| crystal | system | functional | remark | log10 of the rate of passage through the TS in s⁻¹ per free site from the gas-phase reactant at 1 Torr and 250 °C | log10 of the rate of passage through the TS in s⁻¹ per free site from the gas-phase reactant at 1 Torr and 600 °C | log₁₀[k(25 °C)/s⁻¹] for reaction from the adsorbed complex | log₁₀[k(250 °C)/s⁻¹] for reaction from the adsorbed complex | log₁₀[k(600 °C)/s⁻¹] for reaction from the adsorbed complex |
|---|---|---|---|---|---|---|---|---|
| α-cristobalite SiO2(101) with 4.9 NH2 per nm² | etch step (*O)3SiF + HF(g) → (*O)2SiF2 + *OH (HF breaking the Si-O back bond), 1.63 nm² cell | transition-state theory on HSE06-D3(BJ)//r2SCAN+rVV10 with a ωB97M-V cluster correction | r2SCAN+rVV10 missed its lab check on barriers; the surface is metastable, as it has a lower form | -6.1 | -2.6 | -12.5 | -1.9 | 3.8 |